{"formula": "BiAgCa2S4", "sg": "#42", "case": "S vacancy (VS), site 8d at 0.24 0 0.71", "xc": "DD-RSH-CAM", "remark": "further charges may be stable", "transition level above valence band (+2/0) [eV]": 0.72, "transition level below conduction band (+2/0) [eV]": 0.70}
{"formula": "Sn2AuLa", "sg": "#11", "xc": "r²SCAN", "field gradient Vzz (Au) [×10²¹ V/m²]": -17.2, "field gradient's asymmetry (Au)": 0.35}
{"formula": "CrV2O6", "sg": "P-1", "xc": "r2SCAN+U", "effective density of valence states at 300 K [per cm³]": 4.8e+20, "distance to the next valence band of its spin [eV]": 0.10, "distance to the valence top of the other spin [eV]": 1.56}
{"formula": "ScFeAg2O4", "sg": "#164", "xc": "r2SCAN with spin–orbit coupling", "orbital moments (spins along [0.08 0.16 1], Fe) [μB]": 0.020, "orbital moments (spins along [0.50 1 −0.01], Fe) [μB]": 0.016}